bare Mo(110) surface, reaction Mo(NMe2)4 → C8H23MoN4* + H* (by C-H scission; Mo(NMe2)4 = tetrakis(dimethylamido)molybdenum), 1.12 nm² periodic slab model by r2SCAN+rVV10 (remark: other bonds change too) → Bader partial charge on the reacting Mo atom in the transition-state structure 0.19 e, Bader partial charge on the reacting C atom in the transition-state structure 0.20 e, Bader partial charge on the reacting H atom in the transition-state structure -0.22 e